First-principles data

RPA@r2SCAN run on gallium selenide (GaSe) [P6₃/mmc] finished: enthalpy of formation = -0.28 eV/atom; vs experimental value: GaSe (phase not stated): formation enthalpy = -158.99 kJ/mol (298 K)
PBEsol run on In₂Ru [P4/mmm] finished: enthalpy of formation = -0.07 eV/atom
SOGGA11 run on PdCo₃V₂ [C2] finished: enthalpy of formation = -0.12 eV/atom
PBEsol run on ZrAgSi [I4/mmm] finished: enthalpy of formation = -0.58 eV/atom
SevenNet-0 (machine-learned potential) run on Y₂AsSb [P4/mmm] finished: enthalpy of formation = -1.31 eV/atom
vdW-DF run on Pt₃Ir₂ [R3̄m] (remark: doubtful: it includes the strain energy of another functional's geometry) finished: enthalpy of formation = 0.06 eV/atom
PBEsol run on CsKGe2As2 [P3m1] finished: enthalpy of formation = -0.29 eV/atom
LAK run on Lu₂TeS [R3̄m] (remark: doubtful: it includes the strain energy of another functional's geometry) finished: enthalpy of formation = -1.49 eV/atom
r2SCAN run on Mn₂ZrP₂ [I4/mmm] finished: enthalpy of formation = -0.74 eV/atom
rMS-RPBEl run on PdPtCoFe [Pmmm] (remark: doubtful: it includes the strain energy of another functional's geometry) finished: enthalpy of formation = -0.21 eV/atom
RPA@PBEsol run on SnNiRu₂ [P4/mmm] (remark: doubtful: it includes the strain energy of another functional's geometry) finished: enthalpy of formation = 0.06 eV/atom
RPA@PBEsol run on Pd₅Pt [C2/m] (remark: doubtful: it includes the strain energy of another functional's geometry) finished: enthalpy of formation = -0.03 eV/atom
r2SCAN+rVV10 run on NbW5Mo2 [P42/mmc] (remark: doubtful: it includes the strain energy of another functional's geometry) finished: enthalpy of formation = -0.02 eV/atom
r2SCAN run on Cu₂Pb₂PBi₃ [C2] finished: enthalpy of formation = 0.16 eV/atom
MS-B86bl run on Pb3ZnS4 [P4/mmm] finished: enthalpy of formation = -0.34 eV/atom
PBEsol run on LuS2 [C2/m] finished: enthalpy of formation = -1.73 eV/atom